Calculated properties

crystal  space group  system  method  remark  result
Fe2SrAs2  I4/mmm  (101) face, 7.5 Å thick layer  WC  doubtful: it includes the strain energy of another functional's geometry  surface energy per unit area 1.32 J/m2
BiSbS3  P21/m  sheet, 3 layers  HSE06@PBE  -  computed bandgap energy 1.07 eV
WNbSe2Te2  P-6m2  neutral selenium-site vacancy (V(Se)), supercell size: 24 atoms  rev-vdW-DF2  doubtful  average DOS within approximately ±0.4 eV of the Fermi level 0.328 states/eV per atom
Pt3Hg  Pm-3m  (111) surface, 6.9 Å film  r2SCAN  -  E_vac − E_F 5.16 eV
VMoS4  P-6m2  substitutional antimony impurity at the vanadium site (Sb(V)), 1 in every 4 substituted  SCAN  -  average DOS within approximately ±0.4 eV of the Fermi level 0.140 states/eV per atom; degree of spin polarisation around E_F 0.04 %; M_tot per cell 3.746 Bohr magnetons; maximum site-projected spin moment 1.213 Bohr magnetons
Hf3C2N  I4/mmm  substitutional tungsten impurity at the hafnium site (W(Hf)) (next to 2 C and 4 N), 1 in every 15 substituted  PBE  doubtful: it includes the strain energy of another functional's geometry  ΔE_sub 3.28 eV
SnSi5C6  R3  neutral C vacancy (site 3 of 4), 24-atom cell, from the pure elements  SevenNet-0 (machine-learned potential)  -  E_f 2.62 eV
InGaAlN3  P3m1  -  PBE  doubtful  directional harmonic mean hole mass ⟨1/m_h*⟩⁻¹ 0.367 mₑ
Mg4ZnCd3Te8  R3m  -  PET-OMat-S (machine-learned potential)  -  K_0 35 GPa
NiPdGeSi  Pmn21  -  SevenNet-0 (machine-learned potential)  doubtful: it relaxed to a cell whose proportions differ from the given one's by over 8%  mean atomic volume 14.3 Å^3/atom
InCuNi  P3m1  -  LDA  -  average DOS within approximately ±0.2 eV of the Fermi level 0.449 states/eV per atom
Co2PdNi  Pmmm  (110) surface, 8.3 Å film  PBE  -  E_vac − E_F 4.87 eV